When substitutional calcium on the hafnium site adjacent to an interstitial lithium atom in monoclinic HfO2 (charge 0, spin 1/2, about C1 symmetry, nucleus: Hf with 7 O at 2.05 to 2.20 Å, 3.52 Å from the atom with the most spin) is calculated with HSE06 (remark: this charge is never the stable one; the isotropic part lacks core polarization), the principal ¹⁷⁷Hf hyperfine value (smallest in size) is -8.09 MHz, the principal ¹⁷⁷Hf hyperfine value (middle in size) is -8.99 MHz and the principal ¹⁷⁷Hf hyperfine value (largest in size) is -9.79 MHz. When subsurface interstitial N under the Co/Si-terminated CoSi(100) surface (the most weakly bound atom of an adsorbed layer of 10.3 N atoms/nm² (8 per cell), with the others left on the surface, most stable site up to 2.15 Å deep) is calculated with RPBE on rescaled rev-vdW-DF2 geometries (remark: the same calculation in rev-vdW-DF2 missed its lab check on pure metals; metastable, as a structure with a displaced host atom lies lower; reference state: metastable, as a structure with another adatom moved lies over 1 eV lower), the energy relative to N on the surface is -0.42 eV. When a Si atom (in Cl5Si2; bonded to 2 Cl and Si, and to As of the surface) of reacted Si2Cl6 (split into Cl5Si2 (on As) and Cl (on Ga)) on bare GaAs(110) (coverage 0.74 per nm²) is calculated with PBEsol ΔSCF on r2SCAN+rVV10 geometries (remark: not checked against measurements; other products may be lower), the core-level Si 2p3/2 binding-energy shift (relative to Si bonded to 3 Cl and Si in gaseous Si2Cl6) is -2.20 eV. When C2* → 2 C* on the Al-terminated NiAl(100) surface is calculated with r2SCAN+rVV10//rev-vdW-DF2 (remark: the same calculation in rev-vdW-DF2 missed its lab check; the saddle has no imaginary mode on a rigid slab), the activation barrier from the adsorbed reactant is 2.07 eV. We ran PBE0-D3(BJ)//ωB97X-D3(BJ) on the product complex of the gas-phase ligand exchange RuHCl3 + SiH4 → RuH2Cl2 + SiH3Cl (singlet) (remark: not checked against measurements; a ground state's spin is unsure) and found that its enthalpy at 298 K relative to the separated reactants is -144.3 kJ/mol. When interstitial H near the SiO2/Al0.25Ga0.75N interfaces on both polar faces (in Al0.25Ga0.75N, 4.8 Å from interface 2 on its N face (000-1) facing SiO2, relaxed with 1 N bond(s) at charge +1 and 3 Al bond(s) at charge -1) is calculated with HISS (remark: one site in one model; shallow levels aren't counted), the stable charge with the Fermi level at the VBM of Al0.25Ga0.75N is 1 e and the stable charge with the Fermi level at the CBM of Al0.25Ga0.75N is -1 e. When a substitutional carbon dopant adjacent to an interstitial fluorine atom in Si (total magnetic moment 0 μB for q = +1 and 1 μB for q = 0) is calculated with r²SCAN (remark: one charge is never the lowest (negative U); such values missed their lab check), the relaxation energy (charge +1, from the geometry of charge 0) is 0.17 eV, the Huang Rhys factor (charge +1, from the geometry of charge 0) is 5.3, the effective phonon energy (charge +1, along the +1/0 configuration coordinate) is 32 meV, the effective phonon energy (charge 0, along the +1/0 configuration coordinate) is 21 meV and the emission width at 0 K (hole capture at charge 0) is 0.20 eV. When a short-circuited CoSi2(001)/Hf0.5Zr0.5O2(001)/CoSi2(001) capacitor with a ferroelectric Pca2_1 film and Si-terminated electrodes (8 cation planes thick, ordered alloy, fluorite-type CoSi2 strained to fit the film, abrupt single-domain model, polarization counted from cubic fluorite, with 1/2 O removed for each outermost cation at its top interface, polarized away from the top interface) is calculated with RPBE on r2SCAN+rVV10 geometries (remark: not checked against measurements; the electrode is strained by up to 5.1%), the shift of the top interface's electron barrier from the stoichiometric interface's is 0.21 eV.